Calculated properties

Q: What does PBE0-D3(BJ)/SMD//B3LYP-D4 give for the aqueous cleavage of the Si-N bond of Si(CH3)(NH2)2-NHSiH3 (a cluster model of SiCN) by H3PO4 (3 further explicit waters, etchant at 1 mol/L, associative path) (remark: this method missed its lab check; probably overstates the barrier, as another protonated group would leave first; ωB97M-V's Si-N barriers are far below those from measured etch rates)?
A: The largest free energy barrier at 25 °C measured from the reactants or any preceding minimum is 48.8 kJ/mol and the log10 of the per-bond transition state theory rate in s⁻¹ at 25 °C in 1 M etchant is 4.2.

Task: estimate the r²SCAN-D4/SMD//B3LYP-D4 result for the aqueous cleavage of the Ge-O bond of GeCl2(OH)-OGeH3 (a cluster model of GeO2) by HF2⁻ (3 further explicit waters, etchant at 1 mol/L, an alternative to the lowest path found, associative path) (remark: this method missed its lab check).
Answer: largest free energy barrier at 25 °C measured from the reactants or any preceding minimum 30.7 kJ/mol

Q: What does ωB97M-V/SMD//B3LYP-D4 give for the wet-etch step in which HCl in water breaks the Sc-O bond of the Sc2O3 cluster model Sc(OH)2(H2O)-OSc(OH)2(H2O) (3 further explicit waters, etchant at 1 mol/L, its parts already together, a path on which the metal first binds the new group) (remark: this method missed its lab check; the metal has fewer neighbors than in many solids, so may react far more easily than its film; the metal may hold too few waters; ωB97M-V's barriers on metals are below measured ones; forms with a further bridge, which can be much lower, were left out)?
A: The largest free energy barrier at 25 °C measured from the reactants or any preceding minimum is 70.8 kJ/mol and the log10(k_Eyring/s⁻¹) per bond at 25 °C with 1 mol/L pre-associated etchant is 0.4.

Task: estimate the PBE0-D3(BJ)/SMD//B3LYP-D4 result for water-induced Si–Cl bond scission in the SiH(SiH3)2–Cl cluster model of post-halogen-etch Si in aqueous media (3 further explicit waters, in pure water, associative path) (remark: this method missed its lab check; rough, as its top isn't a saddle).
Answer: largest free energy barrier at 25 °C measured from the reactants or any preceding minimum 30.2 kJ/mol and log10 of the reaction rate per bond in 1/s from the Eyring equation for pure water at 25 °C 7.5

Task: estimate the r²SCAN-D4/SMD//B3LYP-D4 result for the aqueous cleavage of the Si-O bond of Si(CH(CH3)2)(OH)2-OSiH3 (a cluster model of a low-k film or a silane's monolayer) by water (3 further explicit waters, in pure water, associative path) (remark: this method missed its lab check).
Answer: largest free energy barrier at 25 °C measured from the reactants or any preceding minimum 97.5 kJ/mol and log10 of the reaction rate per bond in 1/s from the Eyring equation for pure water at 25 °C -4.3

Task: estimate the ωB97M-V/C-PCM//B3LYP-D4 result for the aqueous cleavage of the Si-N bond of Si(NH2)3-N(SiH3)2 (a cluster model of silicon nitride) by water (helped by NH4⁺) (3 further explicit waters, etchant at 1 mol/L, associative path) (remark: this method missed its lab check; probably overstates the barrier, as another protonated group would leave first; another path, with a much lower barrier, may be taken instead; ωB97M-V's Si-N barriers are far below those from measured etch rates).
Answer: largest free energy barrier at 25 °C measured from the reactants or any preceding minimum 85.6 kJ/mol and log10 of the per-bond transition state theory rate in s⁻¹ at 25 °C in 1 M etchant -2.2

Task: estimate the LC-ωPBE-D3(BJ)/SMD//B3LYP-D4 result for silicon–carbon bond cleavage by the F⁻ ion in water for SiC or SiCO modeled as the cluster Si(OH)2F-CH2SiH3 (3 further explicit waters, etchant at 1 mol/L, associative path) (remark: this method missed its lab check).
Answer: largest free energy barrier at 25 °C measured from the reactants or any preceding minimum 162.8 kJ/mol and log10 of the per-bond transition state theory rate in s⁻¹ at 25 °C in 1 M etchant -15.7

Q: What does LC-ωPBE-D3(BJ)/SMD//B3LYP-D4 give for the attack of aqueous H3PO4 that severs the Zn–O bond of Zn(OH)(H2O)2–OSn(OH)3 (a molecular model of indium, gallium, zinc or tin oxides such as IGZO or ITO) (3 further explicit waters, etchant at 1 mol/L, a path on which the metal first binds the new group) (remark: this method missed its lab check; the metal has fewer neighbors than in many solids, so may react far more easily than its film; the metal may hold too few waters; ωB97M-V's barriers on metals are below measured ones; forms with a further bridge, which can be much lower, were left out)?
A: The largest free energy barrier at 25 °C measured from the reactants or any preceding minimum is 11.3 kJ/mol and the log10 of the per-bond transition state theory rate in s⁻¹ at 25 °C in 1 M etchant is 10.8.

Task: estimate the LC-ωPBE-D3(BJ)/SMD//B3LYP-D4 result for the aqueous cleavage of the Si-N bond of Si(OH)3-NH2 (a cluster model of silicon nitride) by acetic acid (3 further explicit waters, etchant at 1 mol/L, associative path) (remark: this method missed its lab check; ωB97M-V's Si-N barriers are far below those from measured etch rates).
Answer: largest free energy barrier at 25 °C measured from the reactants or any preceding minimum 33.4 kJ/mol and log10 of the per-bond transition state theory rate in s⁻¹ at 25 °C in 1 M etchant 6.9

Q: What does ωB97M-V/SMD//B3LYP-D4 give for acid hydrolysis of the Si–N bond in the SiBN cluster model Si(NH2)3-NHBH2 by aqueous H3O⁺ (3 further explicit waters, etchant at 1 mol/L, associative path) (remark: this method missed its lab check; probably overstates the barrier, as another protonated group would leave first; ωB97M-V's Si-N barriers are far below those from measured etch rates)?
A: The largest free energy barrier at 25 °C measured from the reactants or any preceding minimum is 121.7 kJ/mol, the log10 of the per-bond transition state theory rate in s⁻¹ at 25 °C in 1 M etchant is -8.5 and the log_10 of the per-bond second-order Eyring rate constant (M⁻¹ s⁻¹) at 25 °C in the dilute limit is 9.5.

Q: What does ωB97M-V/SMD//B3LYP-D4 give for the Si–N bond-breaking reaction between H2F3⁻ and a cluster mimicking silicon nitride (Si(NH2)2F-NHSiH3) under aqueous conditions (3 further explicit waters, etchant at 1 mol/L, associative path) (remark: this method missed its lab check; probably overstates the barrier, as another protonated group would leave first; ωB97M-V's Si-N barriers are far below those from measured etch rates)?
A: The largest free energy barrier at 25 °C measured from the reactants or any preceding minimum is 42.7 kJ/mol and the log10 of the per-bond transition state theory rate in s⁻¹ at 25 °C in 1 M etchant is 5.3.

Q: What does ωB97M-V/C-PCM//B3LYP-D4 give for V–O bond cleavage in VO(OH)2-OVO(OH)2 (a cluster model of V2O5) by HF together with H3O⁺ in aqueous solution (3 further explicit waters, etchant at 1 mol/L, its parts already together, a path on which the metal first binds the new group) (remark: this method missed its lab check; the metal has fewer neighbors than in many solids, so may react far more easily than its film; the metal may hold too few waters; ωB97M-V's barriers on metals are below measured ones; forms with a further bridge, which can be much lower, were left out)?
A: The largest free energy barrier at 25 °C measured from the reactants or any preceding minimum is 56.9 kJ/mol and the log10(k_Eyring/s⁻¹) per bond at 25 °C with 1 mol/L pre-associated etchant is 2.8.

Q: What does PBE0-D3(BJ)/SMD//B3LYP-D4 give for the cleavage of the Ge–Ge bond in GeHF2-GeH3 (Ge cluster model) by F⁻ in aqueous solution (3 further explicit waters, etchant at 1 mol/L, associative path) (remark: this method missed its lab check; B3LYP-D4 and ωB97M-V disagree, so the saddle may be misplaced; ωB97M-V's barriers for Ge and SiGe are far above those from measured etch rates)?
A: The largest free energy barrier at 25 °C measured from the reactants or any preceding minimum is 130.5 kJ/mol and the log10 of the per-bond transition state theory rate in s⁻¹ at 25 °C in 1 M etchant is -10.1.

Task: estimate the ωB97M-V/SMD//B3LYP-D4 result for Si–O bond cleavage in SiH2(OH)–OSiH3 (HSQ cluster model) by H2O in aqueous solution (3 further explicit waters, in pure water, associative path) (remark: this method missed its lab check).
Answer: largest free energy barrier at 25 °C measured from the reactants or any preceding minimum 86.4 kJ/mol and log10 of the reaction rate per bond in 1/s from the Eyring equation for pure water at 25 °C -2.3

Task: estimate the r²SCAN-D4/SMD//B3LYP-D4 result for the aqueous cleavage of the Si-O bond of Si(OSiH3)(OH)2-OSiH3 (a cluster model of SiO2) by water (helped by acetic acid) (3 further explicit waters, etchant at 1 mol/L, associative path) (remark: this method missed its lab check).
Answer: largest free energy barrier at 25 °C measured from the reactants or any preceding minimum 72.2 kJ/mol and log10 of the per-bond transition state theory rate in s⁻¹ at 25 °C in 1 M etchant 0.1

Q: What does ωB97M-V/SMD//B3LYP-D4 give for OH⁻-mediated Ge–Si bond scission in the SiGe model cluster GeH(SiH3)2-SiH3 in water (3 further explicit waters, etchant at 1 mol/L, direct path with no adduct) (remark: this method missed its lab check; ωB97M-V's barriers for Ge and SiGe are far above those from measured etch rates)?
A: The largest free energy barrier at 25 °C measured from the reactants or any preceding minimum is 127.3 kJ/mol, the log10 of the per-bond transition state theory rate in s⁻¹ at 25 °C in 1 M etchant is -9.5 and the log_10 of the per-bond second-order Eyring rate constant (M⁻¹ s⁻¹) at 25 °C in the dilute limit is -9.5.

Q: What does ωB97M-V/C-PCM//B3LYP-D4 give for the aqueous cleavage of the Si-O bond of Si(CH2Cl)(OH)2-OSiH3 (a cluster model of a low-k film or a silane's monolayer) by HF with H3O⁺ (3 further explicit waters, etchant at 1 mol/L, its parts already together, a second alternative to the lowest path found, associative path) (remark: this method missed its lab check; the vibrations don't confirm a saddle)?
A: The largest free energy barrier at 25 °C measured from the reactants or any preceding minimum is 72.1 kJ/mol.

Q: What does ωB97M-V/SMD//B3LYP-D4 give for the aqueous cleavage of the Si-O bond of Si(OH)3-OSi(OH)3 (a cluster model of SiO2) by HF2⁻ with NH4⁺ (3 further explicit waters, etchant at 1 mol/L, its parts already together, an alternative to the lowest path found, associative path) (remark: this method missed its lab check)?
A: The largest free energy barrier at 25 °C measured from the reactants or any preceding minimum is 40.3 kJ/mol.

Q: What does ωB97M-V/C-PCM//B3LYP-D4 give for the aqueous cleavage of the Si-Si bond of SiH2(SiH3)-SiH3 (a cluster model of silicon) by water (helped by F⁻) (3 further explicit waters, etchant at 1 mol/L, direct path with no adduct) (remark: this method missed its lab check; rough, as its top isn't a saddle)?
A: The largest free energy barrier at 25 °C measured from the reactants or any preceding minimum is 100.8 kJ/mol and the log10 of the per-bond transition state theory rate in s⁻¹ at 25 °C in 1 M etchant is -4.9.

Task: estimate the LC-ωPBE-D3(BJ)/SMD//B3LYP-D4 result for the aqueous cleavage of the Ge-Si bond of Ge(SiH3)(OH)2-SiH3 (a cluster model of SiGe) by HF2⁻ (2 further explicit waters, etchant at 1 mol/L, associative path) (remark: this method missed its lab check; ωB97M-V's barriers for Ge and SiGe are far above those from measured etch rates).
Answer: largest free energy barrier at 25 °C measured from the reactants or any preceding minimum 149.5 kJ/mol and log10 of the per-bond transition state theory rate in s⁻¹ at 25 °C in 1 M etchant -13.4

Task: estimate the ωB97M-V/C-PCM//B3LYP-D4 result for H3O⁺-assisted HF attack on SiH3–OSiH3 (molecular model of hydrogen silsesquioxane) in water with cleavage of the Si–O bond (3 further explicit waters, etchant at 1 mol/L, its parts already together, an alternative to the lowest path found, associative path) (remark: this method missed its lab check; rough, as a constrained structure stands in for a saddle).
Answer: largest free energy barrier at 25 °C measured from the reactants or any preceding minimum 69.7 kJ/mol

Q: What does PBE0-D3(BJ)/SMD//B3LYP-D4 give for the aqueous cleavage of the Si-C bond of Si(OH)3-CH2Cl (a cluster model of a low-k film, as made or after a plasma) by HF2⁻ (3 further explicit waters, etchant at 1 mol/L, associative path) (remark: this method missed its lab check)?
A: The largest free energy barrier at 25 °C measured from the reactants or any preceding minimum is 129.2 kJ/mol and the log10 of the per-bond transition state theory rate in s⁻¹ at 25 °C in 1 M etchant is -9.8.

Task: estimate the ωB97M-V/SMD//B3LYP-D4 result for the aqueous-phase hydrolysis of the Si-C linkage by H3O⁺ in the Si(OH)2F-CH3 cluster representing a low-κ organosilicate dielectric (3 further explicit waters, etchant at 1 mol/L, an alternative to the lowest path found, direct path with no adduct) (remark: this method missed its lab check; probably too high, as the hydronium must stay beside the bond).
Answer: largest free energy barrier at 25 °C measured from the reactants or any preceding minimum 197.2 kJ/mol

Q: What does r²SCAN-D4/SMD//B3LYP-D4 give for the aqueous cleavage of the Al-O bond of Al(OH)2(H2O)-OSi(OH)3 (a cluster model of a silicate of Al) by F⁻ (3 further explicit waters, etchant at 1 mol/L, a path on which the metal first binds the new group) (remark: this method missed its lab check; the metal has fewer neighbors than in many solids, so may react far more easily than its film; the metal may hold too few waters; ωB97M-V's barriers on metals are below measured ones; forms with a further bridge, which can be much lower, were left out)?
A: The largest free energy barrier at 25 °C measured from the reactants or any preceding minimum is 53.6 kJ/mol and the log10 of the per-bond transition state theory rate in s⁻¹ at 25 °C in 1 M etchant is 3.4.

Q: What does r²SCAN-D4/SMD//B3LYP-D4 give for the aqueous oxidation of the Ge-Sn bond of GeF3-SnH3 (a cluster model of GeSn) by peracetic acid (3 further explicit waters, etchant at 1 mol/L, multistep oxidation) (remark: this method missed its lab check)?
A: The Gibbs free energy barrier at 25 °C (largest rise from the reactants or any preceding minimum, including off-path minima) is 68.1 kJ/mol and the log10 of the per-bond transition state theory rate in s⁻¹ at 25 °C in 1 M etchant is 0.9.

Q: What does ωB97M-V/C-PCM//B3LYP-D4 give for the aqueous cleavage of the Si-O bond of Si(OH)-O at a corner of the cage Si4O6, whose other corners bear H (a cluster model of SiO2) by OH⁻ (3 further explicit waters, etchant at 1 mol/L, associative path) (remark: this method missed its lab check)?
A: The largest free energy barrier at 25 °C measured from the reactants or any preceding minimum is 62.4 kJ/mol and the log10 of the per-bond transition state theory rate in s⁻¹ at 25 °C in 1 M etchant is 1.9.

Q: What does LC-ωPBE-D3(BJ)/SMD//B3LYP-D4 give for the aqueous cleavage of the Si-O bond of Si(CH(CH3)2)(OH)2-OSiH3 (a cluster model of a low-k film or a silane's monolayer) by HF2⁻ (3 further explicit waters, etchant at 1 mol/L, associative path) (remark: this method missed its lab check)?
A: The largest free energy barrier at 25 °C measured from the reactants or any preceding minimum is 72.4 kJ/mol and the log10 of the per-bond transition state theory rate in s⁻¹ at 25 °C in 1 M etchant is 0.1.

Task: estimate the PBE0-D3(BJ)/SMD//B3LYP-D4 result for the aqueous-phase reaction of NH2O⁻ with SiH2(SiH3)-SiH3 (Si cluster model) that breaks the Si-Si bond (3 further explicit waters, etchant at 1 mol/L, an alternative to the lowest path found, associative path) (remark: this method missed its lab check).
Answer: largest free energy barrier at 25 °C measured from the reactants or any preceding minimum 79.2 kJ/mol

Task: estimate the ωB97M-V/SMD//B3LYP-D4 result for HF2⁻-mediated Sc–O bond scission in the Sc2O3 model cluster Sc(OH)F(H2O)-OSc(OH)2(H2O) in water (3 further explicit waters, etchant at 1 mol/L, a path on which the metal first binds the new group) (remark: this method missed its lab check; the metal has fewer neighbors than in many solids, so may react far more easily than its film; the metal may hold too few waters; ωB97M-V's barriers on metals are below measured ones; forms with a further bridge, which can be much lower, were left out).
Answer: largest free energy barrier at 25 °C measured from the reactants or any preceding minimum 55.7 kJ/mol and log10 of the per-bond transition state theory rate in s⁻¹ at 25 °C in 1 M etchant 3.0

Q: What does LC-ωPBE-D3(BJ)/SMD//B3LYP-D4 give for aqueous-phase Si-N cleavage by HF + H3PO4 in SiF3-NHSiH3 (SiN cluster model) (3 further explicit waters, etchant at 1 mol/L, its parts already together, associative path) (remark: this method missed its lab check; rough, as its top isn't a saddle; ωB97M-V's Si-N barriers are far below those from measured etch rates)?
A: The Gibbs free energy barrier at 25 °C (largest rise from the reactants or any preceding minimum, including off-path minima) is 58.9 kJ/mol and the log10(k_Eyring/s⁻¹) per bond at 25 °C with 1 mol/L pre-associated etchant is 2.5.

Task: estimate the LC-ωPBE-D3(BJ)/SMD//B3LYP-D4 result for the aqueous cleavage of the Si-N bond of Si(NH2)2(OH)-NHSiH3 (a cluster model of silicon nitride) by NH2OH (by its O) (3 further explicit waters, etchant at 1 mol/L, associative path) (remark: this method missed its lab check; probably overstates the barrier, as another protonated group would leave first; ωB97M-V's Si-N barriers are far below those from measured etch rates).
Answer: largest free energy barrier at 25 °C measured from the reactants or any preceding minimum 60.2 kJ/mol and log10 of the per-bond transition state theory rate in s⁻¹ at 25 °C in 1 M etchant 2.2

Task: estimate the r²SCAN-D4/SMD//B3LYP-D4 result for the Si-Si cleavage step of SiGe etching by aqueous HF (modeled with the SiH2(OH)-Si(SiH3)2GeH3 cluster) (3 further explicit waters, etchant at 1 mol/L, associative path) (remark: this method missed its lab check).
Answer: largest free energy barrier at 25 °C measured from the reactants or any preceding minimum 57.4 kJ/mol and log10 of the per-bond transition state theory rate in s⁻¹ at 25 °C in 1 M etchant 2.7